DFT results

r²SCAN+rVV10//rev-vdW-DF2 run on step c-[CH₂CH₂CH₂CHCHCH](ad) → chd(ad) + H(ad) on the (111) facet of Ir, chd: 1,3-cyclohexadiene (remark: not checked against measurements) finished: ΔrE for separately adsorbed species = -0.31 eV
r²SCAN+rVV10 run on bare Ru(0001) surface, reaction MoO2Cl2 → MoOCl2* + O* at a full inhibitor layer of acetic acid (bound by AcOH → C2H3O2* + ½ H2; 7.6 per nm²), less one molecule per cell,, 1.57 nm² periodic slab model (remark: not checked against measurements) finished: E(adsorbed products) − E(separated reactants) = -0.52 eV
rev-vdW-DF2//r²SCAN+rVV10 run on amorphous HfO₂ with 6.7 OH per 100 Å² of surface, reaction [C6H5S]* + HfCp(NMe2)3 → NMe2* + [C6H5S]Hf(C5H5)(NMe2)2 (HfCp(NMe2)3 = (cyclopentadienyl)tris(dimethylamido)hafnium) at a full inhibitor layer of benzenethiol (bound by PhSH + OH* → C6H5S* + H2O; 4.2 per nm²), 1.19 nm² periodic slab model (remark: not checked against measurements; one patch of a glass that a learned potential made) finished: E(adsorbed products) − E(separated reactants) = -0.62 eV, energy of the separated products relative to the separated reactants = 0.07 eV
HSE06-D3(BJ)//r²SCAN+rVV10 run on bare β-Si3N4(0001), reaction SiH3(NiPr2) → SiH3* + NiPr2* (dissociative adsorption), computational cell spanning 1.50 nm^2 (remark: not checked against measurements) finished: reaction energy (from the separated reactants to the product, at the best site found) = -3.83 eV
PBE0-D3(BJ) on r²SCAN+rVV10 geometries run on a-SiN:H with 20 at.% H (Si₄₄N₆₂H₂₆ model), reaction Si-N + CH3OH → Si-OCH3 + H-N of one molecule with one Si-N bond, at one 1.79 Å bond picked for a low transition state, with the attacked Si bonded to 1 H and 3 N, and the leaving N to 1 H and 2 Si at angles of 119° and 126° to the bond (remark: the same calculation in r2SCAN+rVV10 missed its lab check on reaction energies; the glass is a bond-switching model; includes a lasting rearrangement of the glass) finished: ΔrE relative to the infinitely separated molecule and glass, negative if exoergic = -0.99 eV
rev-vdW-DF2 run on decomposition of the BH adsorbate to B and H adatoms on rhodium (111) (remark: not checked against measurements) finished: ΔrE for separately adsorbed species = 0.15 eV
RPBE//rev-vdW-DF2 run on decomposition of the BCl adsorbate to B and Cl adatoms on cobalt (0001) (remark: not checked against measurements) finished: ΔrE for separately adsorbed species = 0.59 eV
optB88-vdW//r²SCAN+rVV10 run on amorphous Al₂O₃ with 7.2 OH per 100 Å² of surface, reaction O-H* + MoCp2H2 → O-MoH2(C5H5)* + CpH (MoCp2H2 = bis(cyclopentadienyl)dihydridomolybdenum), 1.11 nm² periodic slab model (remark: not checked against measurements; one patch of a glass that a learned potential made; the slab has a lower form) finished: E(adsorbed products) − E(separated reactants) = -0.41 eV, energy of the separated products relative to the separated reactants = 0.38 eV, ΔE_des (gaseous product) = 0.78 eV
rev-vdW-DF2 run on reaction Mo((CH3)3CN)2(N(CH3)2)* → Mo((CH3)3CN)2* + N(CH3)2* on Mo(110) (remark: this method puts whole depositions too far uphill; a ligand is bound by another atom than usual) finished: ΔrE for separately adsorbed species = -0.83 eV
r²SCAN+rVV10//rev-vdW-DF2 run on transfer of one Cl atom from adsorbed Al(Me-amd)Cl₂ to the Al/Ir-terminated IrAl(110) surface to give adsorbed Al(Me-amd)Cl, Me-amd: N,N'-dimethylacetamidinate (remark: this method puts whole depositions too far uphill) finished: ΔrE for separately adsorbed species = -0.01 eV
rev-vdW-DF2 run on the reaction AlHCl* → AlCl* + H* on Al/Ni-terminated NiAl(110) (remark: this method puts whole depositions too far uphill) finished: ΔrE for separately adsorbed species = -0.17 eV
r²SCAN+rVV10 run on TiN(111) surface with a full O monolayer at bulk-continuation N sites, one in three O present as O-H, reaction O-H* + Hf(NMe2)4 → O-Hf(NMe2)3* + HNMe2 (with further changes of bonds; Hf(NMe2)4 = tetrakis(dimethylamido)hafnium), 0.93 nm² periodic slab model (remark: not checked against measurements; other bonds change too; the gaseous product is hardly bound there) finished: E(adsorbed products) − E(separated reactants) = -3.06 eV
r²SCAN+rVV10//rev-vdW-DF2 run on elementary step SiF₃I* → SiF₃* + I* on Si-terminated MoSi₂(101̄1) (hexagonal phase) (remark: not checked against measurements; the surface itself rearranges) finished: ΔrE for separately adsorbed species = -1.33 eV
r²SCAN+rVV10//rev-vdW-DF2 run on reaction Rh(Me-amd)(CO)2* → Rh(CH3NC(CH3)NCH2)(CO)2* + H* on Al/Rh-terminated RhAl(110), Me-amd: N,N'-dimethylacetamidinate (remark: this method puts whole depositions too far uphill) finished: ΔrE for separately adsorbed species = -0.25 eV
rev-vdW-DF2 run on loss of one H atom from adsorbed CH₃CH₂CH₂ to the surface, forming CH₃CHCH₂* and H*, on Al-terminated RuAl(100) (remark: not checked against measurements) finished: ΔrE for separately adsorbed species = 0.46 eV
rev-vdW-DF2//r²SCAN+rVV10 run on methylated amorphous SiO₂ with 2.8 Si-CH₃/nm² and 1.4 OH/nm² (model of SiOCH), reaction [C4H12NSi]* + Ru(dmbd)(CO)3 → [C4H12NSi]Ru(dmbd)(CO)2* + CO (Ru(dmbd)(CO)3 = tricarbonyl(2,3-dimethylbutadiene)ruthenium) at a full inhibitor layer of bis(dimethylamino)dimethylsilane (bound by SiMe2(NMe2)2 + H* → SiC4H12N* + C2H7N; 0.7 per nm²), 1.45 nm² periodic slab model (remark: not checked against measurements; one patch of a glass that a learned potential made; the slab may have a lower form) finished: E(adsorbed products) − E(separated reactants) = 0.72 eV, energy of the separated products relative to the separated reactants = 0.92 eV
r²SCAN on r²SCAN+rVV10 geometries run on amorphous SiBCN with 8% H (modelled as Si28B24N54C8H10), reaction Si-N + H2O → Si-OH + H-N of one molecule with one Si-N bond, at one 1.84 Å bond picked for a low transition state, with the attacked Si bonded to 4 N, and the leaving N to 3 Si at angles of 108° and 129° to the bond (remark: the same calculation in r2SCAN+rVV10 missed its lab check on reaction energies; the glass is a bond-switching model; this glass's gap and easiest reactions may be those of defects) finished: ΔrE relative to the infinitely separated molecule and glass, negative if exoergic = -1.99 eV
HSE06-D3(BJ)//r²SCAN+rVV10 run on AlN(0001) with every outermost Al atom capped, 75% by NH₂ and 25% by NH₃, reaction Mo(C6H6)2 → Mo(C6H6)* + C6H6, 1.00 nm² periodic slab model (remark: not checked against measurements; a structure isn't fully relaxed; its electronic state is in doubt; the polar slab has an unscreened field) finished: energy of the separated products relative to the separated reactants = 0.94 eV
r²SCAN+rVV10 run on bare W(110), reaction SiMe3(NMe2) → C5H14NSi* + H* (by C-H scission; SiMe3(NMe2) = (dimethylamino)trimethylsilane), 1.13 nm² cell (remark: not checked against measurements) finished: energy of the adsorbed products relative to the separated reactants, with surface annealing = -2.61 eV
HSE06-D3(BJ)//r²SCAN+rVV10 run on Si(001)-(2×1) with all other surface sites capped by Cl, reaction BH3(g) → BH2* + H* (dissociative adsorption) at the two atoms of one dimer (bare Si and bare Si), 2.36 nm² simulation cell (remark: not checked against measurements) finished: energy of reaction, from isolated reactants to product = -2.28 eV
rev-vdW-DF2 run on SiFCH₃* → CH₃* + SiF* step on the Ni-terminated (100) facet of δ-Ni₂Si, indexed with b < a < c (remark: not checked against measurements) finished: ΔrE for separately adsorbed species = 0.25 eV
RPBE//rev-vdW-DF2 run on decomposition CNH* → CN* + H* over MnP-structured RhSi (011), Si termination, axes b < a < c (remark: not checked against measurements) finished: ΔrE for separately adsorbed species = -0.35 eV
rev-vdW-DF2 run on surface reaction Me-amd(ads) + CH₃CH₂OH(ads) → HMe-amd(ads) + CH₃CH₂O(ads) on Ni(111), HMe-amd: N,N'-dimethylacetamidine, Me-amd: N,N'-dimethylacetamidinate (remark: not checked against measurements) finished: ΔrE for separately adsorbed species = -0.35 eV
RPBE//rev-vdW-DF2 run on transformation of surface-bound MoO(NH)Cl₂ into surface-bound MoO(HCl)NCl on the Mo/N-terminated (001) facet of β-phase Mo₂N (remark: this method puts whole depositions too far uphill; a bond is so stretched that an adsorbate may be little more than its pieces) finished: ΔrE for separately adsorbed species = 2.05 eV